Calculated properties

When Ag₄LaSr₃ (R-3m) is calculated with r2SCAN meta-GGA, the E_form is -0.25 eV atom⁻¹.
When Mn₂LaBaS₅ (P4/mmm) is calculated with DFT (PBEsol), the mean atomic volume is 21.4 Å^3/atom.